First-principles data

unsupported 8-cation-layer Hf0.5Zr0.5O2 (-101) slab cleaved from the monoclinic P21/c phase, Hf and Zr ordered on alternate planes, bare slab biaxially strained by -3%
functional: HSE06 on r2SCAN+rVV10 geometries
remark: not checked against measurements
surface energy (mean of both faces, relative to the equally strained crystal): 1.3 J/m²
energy relative to the bulk monoclinic (P21/c) phase without strain: 399.5 meV per cation
energy of the equally strained crystal that it was cut from relative to the bulk monoclinic (P21/c) phase without strain: 58.5 meV per cation
magnitude of the difference between its faces' vacuum levels: 0.00 eV

freestanding HfO2 membrane with (100) faces and 6 cation layers, derived from the polar oIII polymorph (Pca2_1), P ∥ c, 2 HCl(ads) per face, 25 Å² cell
functional: one-shot HSE06 on r2SCAN+rVV10 orbitals and geometries
remark: not checked against measurements
surface energy (mean of both faces, relative to the crystal and free HCl at 0 K): 0.1 J/m²
energy relative to the bulk monoclinic (P21/c) phase and free HCl at 0 K: 95.0 meV per cation
energy of the crystal that it was cut from relative to the bulk monoclinic (P21/c) phase: 71.9 meV per cation
energy change from the bare film (per HCl taken up, negative if favorable): -1.138 eV

unsupported 6-cation-layer ZrO2 (100) slab cleaved from the monoclinic P21/c phase, uncovered surfaces
functional: r2SCAN on r2SCAN+rVV10 geometries
remark: not checked against measurements
surface energy (mean of both faces): 1.7 J/m²
energy relative to the bulk monoclinic (P21/c) phase: 498.7 meV per cation
magnitude of the difference between its faces' vacuum levels: 0.00 eV

free-standing (001)-oriented anatase TiO2 film (I41/amd, 6 cation layers thick), 2×2 cell, with 1 × (3 O replaced by 2 N) on each face per 57 Å² cell
functional: PBEsol on r2SCAN+rVV10 geometries
remark: not checked against measurements
surface energy (mean of both faces, relative to the crystal and free NH3 and H2O at 0 K): 2.2 J/m²
energy change from the bare film (per 3 O replaced by 2 N, taking up NH3 and giving off H2O, negative if favorable): 4.013 eV
magnitude of the difference between its faces' vacuum levels: 0.00 eV